Simulation summary

- GeSnO3 (Pm-3m): HSE06+BSE median energy of optical transitions 4.775 eV
- trigonal Bi$_{2}$O$_{6}$Sr (P-31m), ε_[11-20] = +1%, uniaxial: MS1 median energy of optical transitions 7.071 eV, energy relative to the unstrained structure 0.488 meV atom⁻¹, longitudinal stress in uniaxial tension (+) or compression (−) 1.101 GPa
- rhombohedral Ba$_{2}$BrKO$_{6}$ (R-3): revTPSS median energy of optical transitions 9.306 eV
- tetragonal O$_{5}$Sc$_{2}$Sr$_{2}$ (P4/mmm): PBEsol median energy of optical transitions 7.539 eV
- anticotunnite Li$_{2}$O: r2SCAN median energy of optical transitions 10.55 eV
- rhombohedral CdF$_{3}$Na (R3c): LAK median energy of optical transitions 12.67 eV
- Li2TlAsS4 (I-42m): TASK median energy of optical transitions 7.058 eV
- AlBiO3 (C2/m), +2% biaxial strain in the (001) plane: PBEsol median energy of optical transitions 6.152 eV, energy relative to the unstrained structure 4.731 meV atom⁻¹, average in-plane stress (tensile positive) 3.416 GPa
- monoclinic O$_{4}$Os (C2/c), at 1.5 GPa: r2SCAN+D3(BJ) median energy of optical transitions 6.167 eV
- CaPb4Se5 (I4/m), on the lattice of CaPb4S5: r2SCAN median energy of optical transitions 3.268 eV
- orthorhombic LaOSe (Cmce), same cell size and shape as LaSO: TASK median energy of optical transitions 6.997 eV
- tetragonal Bi$_{2}$Ca$_{5}$O$_{2}$ (P4/mmm): MS2 median energy of optical transitions 3.611 eV
- trigonal InSiTe$_{3}$ (P-31m), strained +4.5% in shear between [11-20] and [1-100]: LDA median energy of optical transitions 2.831 eV
- tetragonal FNS (P-42$_{1}$c), at 3 GPa: rev-vdW-DF2 median energy of optical transitions 7.680 eV
- tetragonal Ag$_{2}$GaInS$_{4}$ (I-42m): r2SCAN median energy of optical transitions 5.727 eV
- Mg2CuGaSe4 (I-4): r2SCAN median energy of optical transitions 5.967 eV
- rhombohedral CsF$_{6}$Ta (R-3m), same cell size and shape as RbTaF$_{6}$: r2SCAN median energy of optical transitions 13.11 eV
- β-CuGaO$_{2}$, ε_[001] = -0.8%, uniaxial: mBEEF median energy of optical transitions 4.873 eV
- LiAlSe2 (Pmm2): PBEsol median energy of optical transitions 6.051 eV, ΔE relative to the I-42d configuration 21.53 meV atom⁻¹
- orthorhombic K$_{2}$PdS$_{2}$ (Cmc2$_{1}$): r2SCAN median energy of optical transitions 4.925 eV
- trigonal O$_{6}$TeW (P-3): SCAN median energy of optical transitions 5.142 eV
- chalcopyrite ZnSnP2 (I-42d), +2% biaxial strain in the (001) plane: r2SCAN median energy of optical transitions 4.213 eV, energy relative to the unstrained structure 6.125 meV atom⁻¹, average in-plane stress (tensile positive) 2.156 GPa
- rhombohedral CdO$_{4}$Zn$_{3}$ (R-3m), under biaxial strain of +1% in the (0001) plane: PBEsol median energy of optical transitions 6.280 eV, energy relative to the unstrained structure 1.660 meV atom⁻¹, average in-plane stress (tensile positive) 2.684 GPa
- monoclinic C$_{2}$H$_{3}$AuClN (P2$_{1}$/m): TASK median energy of optical transitions 9.882 eV